Simulation summary

[r2SCAN] CsCl-type CdTm (space group Pm-3m, No. 221): Im ε_inter at ħω = 3 eV = 11, Im ε_inter at ħω = 5 eV = 4.2
[r²SCAN+rVV10] La2NiBeI (space group P-6m2): Im ε_inter at ħω = 3 eV = 8.6, Im ε_inter at ħω = 5 eV = 5.1
[r2SCAN] GeSb2Ti5 (space group I4/mcm, No. 140): Im ε_inter at ħω = 0.5 eV = 56, Im ε_inter at ħω = 0.75 eV = 46, Im ε_inter at ħω = 1 eV = 35, Im ε_inter at ħω = 1.25 eV = 26, Im ε_inter at ħω = 1.5 eV = 22, Im ε_inter at ħω = 2 eV = 14
[r2SCAN] Dy (space group R-3m, No. 166): Im ε_inter at ħω = 3 eV = 12, Im ε_inter at ħω = 5 eV = 3.5